Computed values

Q: What does LDA give for Sc2Ge2O5 (P-3m1)?
A: The median optical excitation energy is 4.808 eV.

Q: What does LAK give for monoclinic Pb6S2SeTe3 (C2/m) (+1.5% biaxial strain in the (001) plane)?
A: The median optical excitation energy is 2.770 eV, the E(ε) − E(0) is 2.968 meV/atom and the ⟨σ∥⟩ (tension positive) is 0.972 GPa.

Task: estimate the r2SCAN result for Hg2Mg2S3Te (Cm).
Answer: median optical excitation energy 4.956 eV

Q: What does PBEsol give for monoclinic InSbP2O8 (C2/m)?
A: The median optical excitation energy is 8.016 eV.

Q: What does PBEsol give for monoclinic Ta2AlScO8 (P2) (on the lattice of LuAlTa2O8)?
A: The median optical excitation energy is 7.615 eV.

Q: What does r2SCAN give for orthorhombic TiSe2 (Pbcn) (on the lattice of PbSe2)?
A: The median optical excitation energy is 2.142 eV.

Q: What does rMGGAC give for KNbO3 (Pm-3m) (+1% uniaxial strain along [001])?
A: The median optical excitation energy is 5.647 eV.

Task: estimate the HSE06+BSE result for orthorhombic CdMgTe2 (Amm2) (+3% uniaxial strain along [010]).
Answer: median optical excitation energy 4.394 eV

Task: estimate the HSE06+BSE result for trigonal AlAsSiS (P3m1).
Answer: median optical excitation energy 4.788 eV

Task: estimate the PBEsol result for tetragonal AlGa4P5 (I-4m2) (at 4.5 GPa).
Answer: median optical excitation energy 4.620 eV

Q: What does r2SCAN give for Ba5Bi2OSe (P4/mmm)?
A: The median optical excitation energy is 3.694 eV.

Q: What does r2SCAN give for B8 BaO (-1.6% biaxial strain in the (11-20) plane)?
A: The median optical excitation energy is 8.126 eV, the E(ε) − E(0) is 4.769 meV/atom and the ⟨σ∥⟩ (tension positive) is -2.122 GPa.